SiH2Cl2 adsorbed on a freestanding MoS2 monolayer with one S vacancy per 16 top-layer S sites, molecular adsorption, coverage 0.72 nm⁻² by rev-vdW-DF2//r2SCAN+rVV10 (remark: not checked against measurements) => E_ad (negative values indicate attraction to the surface) -0.36 eV
octafluorocyclobutane adsorbed on bare TiN(100), coverage 0.86 per nm², intact by r2SCAN+rVV10 (remark: this method missed its lab check; at best metastable, as a reacted form is lower in r2SCAN+rVV10) => E_ad (negative values indicate attraction to the surface) -0.51 eV
surface-bound Al(N(CH3)2)2F on Al3Ti(110) with aluminum termination by optB88-vdW//rev-vdW-DF2 (remark: the same calculation in rev-vdW-DF2 missed its lab check) => adsorption energy, with more negative values meaning stronger binding -2.85 eV, formation energy relative to Al(s), CH4(g), NH3(g), HF(g) and H2(g) -1.23 eV
O2 on hydroxyl-covered rutile SnO2 (110) with μ1-OH and bridging OH densities of 4.7 and 4.7 nm⁻², respectively, molecular adsorption, coverage 0.78 nm⁻² by HSE06-D3//r2SCAN+rVV10 (remark: not checked against measurements; depends on the slab's thickness) => E_ad (negative values indicate attraction to the surface) -0.12 eV
EtNH2 adsorbed on hydroxylated α-Al2O3(0001), with 15.3 bridging OH per nm², molecular adsorption, coverage 0.73 nm⁻² by ωB97M-V//r2SCAN+rVV10 (remark: not checked against measurements) => E_ad (negative values indicate attraction to the surface) -0.62 eV
SF6 on Ru(0001) with every fcc hollow filled by H, molecular adsorption, coverage 0.99 nm⁻² by vdW-DF2 (remark: not checked against measurements) => E_ad (negative values indicate attraction to the surface) -0.23 eV
Hf(OEt)4 adsorbed on bare Cu2O(111), molecular adsorption, coverage 0.81 nm⁻² by ωB97M-V//r2SCAN+rVV10 (remark: not checked against measurements; counts from the monomer, though the vapour can be largely dimers) => E_ad (negative values indicate attraction to the surface) -4.18 eV
AlMe3 adsorbed on amorphous Si3N4 with 4.3 NH2 and 4.3 NH per nm², coverage 0.86 per nm², intact by RPA+rSE@PBEsol//r2SCAN+rVV10 (remark: not checked against measurements; one small patch, and a learned potential made the glass; counts from the monomer, though the vapour can be largely dimers; the surface is metastable, as it has a lower form) => E_ad (negative values indicate attraction to the surface) -1.59 eV